Simulation summary

Compound  System  Method  Lowest zone-center optical phonon frequency (negative if imaginary) [1/cm]
AlCl₃  2D slab, -1% biaxial strain in its plane  DFT-PBEsol  110.8